DFT results

Crystal & Space group & Functional & VRH shear modulus G [GPa] & VRH Young's modulus [GPa] & C$_{11}$ [GPa] & C$_{12}$ [GPa] & C$_{13}$ [GPa] & C$_{33}$ [GPa] \\
\hline
LiBa$_{2}$CuP$_{2}$ & P$\bar{6}$m2 & SevenNet-l3i5 (machine-learned potential) & 28.22 & 71.29 & 91.09 & 30.22 & 31.98 & 81.03 \\